Simulation summary

[LAK on r2SCAN geometries] amorphous InGaZnO4, In atom (neighbours O at 2.06, 2.12, 2.15, 2.20 and 2.31 Å; nearest metal In at 3.27 Å; 4.99 Å from the defect) at an O vacancy (charge +1; the missing O was bonded to 1 In and 3 Zn; nearest metals Zn at 1.9 Å, Zn at 2.0 Å, In at 2.2 Å, Zn at 2.4 Å and Ga at 3.4 Å) (remark: a learned potential made the glass; it may ionize in a larger cell; this form is never the stable one in HSE06): net s spin on the atom (in its PAW sphere) = 0.007 electrons, net p spin on the atom (in its PAW sphere) = 0.001 electrons, net d spin on the atom (in its PAW sphere) = 0.000 electrons